compound; space group; system; theory; remark; result
hafnium(III) nitride (HfN); Fm-3m; phosphorus interstitial, most stable site, P takes a site of N and pushes that atom out, P next to 1 N, host N displaced off the lattice sites, P taken from P2 gas; RPBE on rescaled r²SCAN geometries; "not checked against measurements; the small cell strains the interstitial, raising its energy"; "heat of solution without zero-point correction 5.21 eV; E_sol incl. r2SCAN ZPE 5.28 eV"
C; Fd-3m; Mg on C's site next to Si on C's site, charge +1, spin 1/2, about Cs symmetry, nucleus: C with 3 C at 1.52 to 1.53 Å and 1 Si at 1.82 Å, 4.18 Å from the atom with the most spin; DD-PBE0 on HSE06 geometries; probably depends on the cell's size; "¹³C isotropic hyperfine parameter a_iso 18.1 MHz; anisotropic ¹³C HFC A_aniso (A∥ = A_iso + 2A_aniso) 9.83 MHz; Voronoi atomic spin population ρ 0.077 electrons"
gaseous As(NH2)(OtBu)2⁻; -; doublet, anion of: aminobis(tert-butoxy)arsine; ωB97X-D3(BJ); the ion is at best metastable; "distance between As and N 1.846 Å; distance between the central As atom and a coordinating O atom 2.040 Å; N–As–O interatomic angle 82 degrees; O–As–O valence angle 162 degrees"
α-cristobalite SiO2(101) with single silanols (one OH per surface Si) at 4.9 per nm²; -; "reaction O-Si(OEt)3* → O-SiH(OEt)2* + MeCH=O (β-hydride elimination; following O-H* + Si(OEt)4 → O-Si(OEt)3* + EtOH; the grafted Si is bonded to one O of the surface), 1.63 nm² cell"; transition-state theory on ωB97M-V//r²SCAN+rVV10 with a CCSD(T) cluster correction; not checked against measurements; "log10 of the rate coefficient for crossing the barrier, in s⁻¹, at 100 °C -32.7; log10 of the rate coefficient for crossing the barrier, in s⁻¹, at 200 °C -23.1; log10 of the rate coefficient for crossing the barrier, in s⁻¹, at 300 °C -16.8; log10 of the rate coefficient for crossing the barrier, in s⁻¹, at 400 °C -12.3"
reaction RhCp(CO)2* → Rh(CO)2* + (Cp)* on Rh(211) precovered with 7.9 O per nm²; -; 1.78 nm² cell; r²SCAN+rVV10//rev-vdW-DF2; "the same calculation in rev-vdW-DF2 missed its lab check on clean surfaces' barriers; the layer rearranges into a higher form than its reference, and a lower one may exist; an adsorbate's ring lies on the surface, and has nearly left its metal; the slab's lower magnetic state isn't used"; E_a from the adsorbed reactant 0.69 eV
a regular Si-Si bond with added N near the interface of SiO2 on Si(001) (model 3); -; 1.6 Å into the Si from interface 1; HSE06; "one site in one model; the defect moves or rebonds away from this site; not checked against measurements"; "energy released on binding a free N atom, with the defect in charge state +1 both before and after 7.89 eV; energy gained on binding a free nitrogen atom when the Fermi level lies at the valence band maximum of silicon 6.89 eV; E_b vs. free N atom (E_F at Si midgap, positive if bound) 6.32 eV"
gaseous AlOCl2; -; name: dichlorooxoaluminium; binary-encounter-Bethe (BEB) theory on G0W0 levels//ωB97X-D3(BJ); this method missed its lab check; peak electron-impact total ionization cross section (TICS) 10.2 Å²
a-GaZnO (Ga:Zn = 1:1); -; "O atom (bonded to 2 Ga and 1 Zn; 3.02 Å from the defect) at an O vacancy holding two H (charge +2; as one H on metal and a hydroxyl; the missing O was bonded to 2 Ga and 1 Zn; nearest metals Ga at 1.8 Å, Zn at 2.2 Å, Ga at 2.9 Å, Zn at 3.1 Å and Ga at 3.2 Å)"; HSE06 on r²SCAN geometries; "such values missed their lab check; a learned potential made the glass"; NQCC C_Q for ¹⁷O 6.16 MHz
the reaction SiBr2N(CH3)2* → SiBrN(CH3)2* + Br* on Si-terminated C49-TiSi2(021) (axes a < c < b); -; -; r²SCAN+rVV10//rev-vdW-DF2; the same calculation in rev-vdW-DF2 missed its lab check; E_a from the adsorbed reactant 0.04 eV
beta-trisilicon tetranitride; -; complex formed by phosphorus substituting for silicon and an oxygen interstitial, net spin 0 μB at charge +1 and 1 μB at charge 0, in a metastable form at charge 0; DD-r²SCAN; "the pair isn't bound at some charges; the carrier changes its orbital on the way; such barriers missed their lab check, and real ones can be far lower"; "classical hole capture barrier at charge 0 from the configuration coordinate diagram 1.27 eV; Marcus barrier for hole capture in charge state 0 1.17 eV"
moly disilicide (MoSi2); I4/mmm; potassium substituting for molybdenum; PBEsol on r²SCAN geometries; "not checked against measurements; may not be converged with the cell's size"; solution energy of K relative to bulk K and bulk Mo 8.42 eV
hydroxylated wurtzite ZnO(0001), with 5.6 bridging OH per nm²; -; "surface Zn atom (bonded to 3 O, and to O of the adsorbate; 1.5 Å below the adsorbate-free surface's top heavy atom) beside the adsorbed product of the step O-ZnMe* + H2O → O-Zn(OH)* + CH4 (earlier: ZnMe2 binds at O-H and loses Me as CH4), coverage 0.92 per nm²"; HSE06 ΔSCF on r²SCAN+rVV10 geometries; "its lab check passed, but had no case like this; the slab has an unscreened polarization field; the slab's own field lowers the top's lines by roughly 0.2 eV against the substrate's; the product may have lower forms"; Zn 2p3/2 chemical shift referenced to the substrate's own Zn 2p3/2 line 0.09 eV
the reactant complex of the gas-phase abstraction Mo((CH3)3CN)2(N(CH3)2)2 + CH3 → Mo((CH3)3CN)2(CH3NCH2)(N(CH3)2) + CH4; -; doublet; PW6B95-D3(BJ)//ωB97X-D3(BJ); not checked against measurements; ΔH(298 K) relative to separated reactants -9.9 kJ/mol
hydroxylated (-111) surface of monoclinic HfO2 with 2.3 terminal OH/nm² and 2.3 bridging OH/nm²; -; "band of the bend of OH bonded to Ga and Hf (mixed with the rock of CH3 bonded to C; the higher in wavenumber of 2 such; one mode per cell) at the reacting site after the step O-H* + GaEt3 → O-GaEt2* + C2H6, 1.3 nm² cell"; PBEsol; "not checked against measurements; the product may have lower forms"; IR intensity per cell with the field normal to the surface 0.3 km/mol
polar o-HfO2 co-doped on the cation sublattice with Ba (6.25%) and Ta (12.5%); -; stress-free, one quasi-random Hf26Ta4Ba2O64 cell, single domain, axis 1 the long one and 3 along the polarization as counted from fluorite; HSE06; not checked against measurements; "elastic tensor component C44 90 GPa; elastic tensor component C55 68 GPa; elastic tensor component C66 106 GPa"
rutile titanium(IV) oxide; P42/mnm; platinum substituting for titanium, net spin 0 μB at charge 0 and 1 μB at charge -1; r2SCAN; "depends on the cell's size; the host also self-traps holes; such energies were too low in their lab check"; vertical emission energy for radiative capture of a hole by the defect in charge state -1 1.51 eV
the gas-phase ligand exchange Nb(CH3)F4 + Al(CH3)3 → Nb(CH3)2F3 + Al(CH3)2F; -; -; CCSD(T)//ωB97X-D3(BJ); not checked against measurements; enthalpy of reaction at 298 K -38.7 kJ/mol
pre-reaction complex of the gas-phase protolysis YCl3 + CH3OH → Y(CH3O)Cl2 + HCl; -; singlet; PW6B95-D3(BJ)//ωB97X-D3(BJ); not checked against measurements; ΔH(298 K) relative to separated reactants -124.4 kJ/mol
pristine Pt(111); -; "Cl atom (bonded to 3 Pt of the surface; one of 2 alike) of the adsorbed product of the step WCl4* → WCl3* + Cl* (earlier: WCl5 dissociates at its bond to Cl), coverage 0.94 per nm²"; r²SCAN on r²SCAN+rVV10 geometries; "the program warned about the relaxation's electronic state; the product may have lower forms"; "ground-state q_Bader(Cl) -0.31 e; final-state partial charge on Cl from Bader analysis, including the charge of the core hole 0.03 e; gain in QTAIM electron population of the adsorbate due to the core hole (exaggerates the charge transfer) 0.71"
the gas-phase dissociative ionization e⁻ + Co(CO)2(NO)(thf) → Co(CO)(NO)(thf)⁺ + CO + 2 e⁻; -; thf: tetrahydrofuran; ωB97M-V//ωB97X-D3(BJ); "not checked against measurements; far from the other functionals; spin-contaminated"; reaction threshold energy from thermochemistry at 0 K 7.25 eV
Ta(NtBu)(NEt2)3 adsorbed on Si(100)-(2×1), with one NH2 and one H on each dimer, and every NH2 on the same side of the row; -; coverage 0.42 per nm², intact; rev-vdW-DF2//r²SCAN+rVV10; not checked against measurements; E_slab+ads − E_slab − E_ads,free -0.79 eV
a-InGaO (In:Ga = 1:1); -; "O atom (bonded to 1 In and 2 Ga; 3.69 Å from the defect) at interstitial H (charge +1; as a hydroxyl; nearest metals Ga at 2.3 Å, Ga at 2.4 Å, Ga at 2.7 Å, Ga at 2.8 Å and In at 2.9 Å)"; r2SCAN; "not checked against measurements; a learned potential made the glass; without the cell's charged background, about 0.2 eV higher per unit of positive charge; with the core hole its sign may differ"; "initial-state O 1s core-level binding energy shift relative to the O average in the defect-free film 0.24 eV; initial-state O 1s core-level shift (CLS) from the same atom's binding energy in the pristine structure 0.27 eV"
the reaction Al(C2H5)(Cp)* → Al(C2H5)* + (Cp)* on Al-terminated NiAl(100); -; -; optB88-vdW//rev-vdW-DF2; "this method puts whole depositions too far uphill; an adsorbate's ring lies on the surface, and has nearly left its metal"; surface reaction energy ΔE, each adsorbate in its own cell -1.03 eV
SiCl4 adsorbed on Si-terminated NiSi2(111) with 15.6 × 10¹⁴ atoms/cm² of predeposited Si; -; 1.15 nm² cell; r²SCAN+rVV10//rev-vdW-DF2; the same calculation in rev-vdW-DF2 missed its lab check on clean surfaces; "chemisorption or physisorption energy (negative if bound) -0.37 eV; change in adsorption energy relative to the clean surface (positive = weaker binding) 0.05 eV"